DFT results

NbPtLaO6 (Pna21) / r2SCAN / mass per unit volume 7.47 g/cc / formation energy ΔEcp relative to the most competing phases 48 meV atom⁻¹ / energy of cohesion 6.12 eV atom⁻¹